First-principles data

Au2AgSn in P4/mmm by MACE-MPA-0 (machine-learned potential) → bulk elastic modulus 83 GPa
NbOF2 in P4/mmm by DFT-PBEsol → average DOS within approximately ±0.4 eV of the Fermi level 0.459 states/eV per atom
Ti3NbSi2 in Cmmm by DFT-r2SCAN → calculated density 5.174 g/cm³, average nearest-neighbor distance ⟨dNN⟩ 2.585 Å, lattice parameter a 4.980 Å, lattice constant b 8.722 Å, c-axis lattice parameter 8.649 Å
Nb3AlN in Cmcm by HSEsol → cell volume per atom 14 A^3/atom
Sn3Zn3SeTe5 in P2/m by DFT-r2SCAN → cell volume per atom 27 A^3/atom
FeCoPd4Mn10 in C2/m by DFT-r2SCAN (remark: doubtful: it relaxed to a cell whose proportions differ from the given one's by over 8%) → heat of formation -0.1 eV atom⁻¹
Fe6GeO8 in Fm-3m, under an applied pressure of 6 GPa by HSEsol → calculated VBM–CBM gap 2.5 eV
RuCoSi in P4/nmm by MACE-MPA-0 (machine-learned potential) → VRH shear modulus G 70.22 GPa, Young's modulus (Voigt–Reuss–Hill average) 188.7 GPa, c11 241.2 GPa, c12 215.5 GPa, c13 138.7 GPa, c33 346.8 GPa